First-principles data

With PBEsol+DMFT, we obtain for a (010) film of V2FePt3 (thickness ≈ 11 Å, indexed as {110} in the underlying tetragonal cell) (remark: not the ground state) a max. long-lived d moment (PM state) of 1.417 Bohr magnetons, a maximum short-time (τ = 0) d-shell moment of 2.250 Bohr magnetons and a quasiparticle mass enhancement 1/Z of 2.031.

With HSE06, we obtain for the point defect Cd_{Ta} in orthorhombic TaIrSi (Pnma) (1 out of 8) a DOS within ~0.4 eV of EF of 0.239 states/eV per atom.

With revTPSS, we obtain for trigonal ordered Hf0.75Zr0.25Se1.75Te0.25 (P3m1) a DOS within ~0.4 eV of EF of 0.183 states/eV per atom.

With r2SCAN, we obtain for the (11-20) surface of eta-Ti3N2 (R-3m) (7.5 Å film) a DOS within ~0.2 eV of EF of 0.608 states/eV per atom.

Calculations on orthorhombic VMo3Ru12 (Imm2) with HSE06 (remark: doubtful: it includes the strain energy of another functional's geometry) yield an enthalpy of formation of -0.08 eV/atom.

Calculations on a (110) slab of orthorhombic CaYCu2Ga4 (Amm2) (d_slab = 7.1 Å) with r2SCAN (remark: doubtful) yield a DOS within ~0.2 eV of EF of 0.325 states/eV per atom.

Calculations on the neutral point defect Nb_{Ru} (4-fold site) in tetragonal Nb3Ru5B2 (P4/mbm) (40-site supercell, all Δμ = 0 relative to the elemental phases) with r2SCAN yield a formation energy of 1.99 eV.

With r2SCAN, we obtain for a (110) film of CaYPt2 (approximately 10 Å thick, indexed in the ordered unit cell, with Sc on the outermost Ca sites) a work function Φ of 3.53 eV.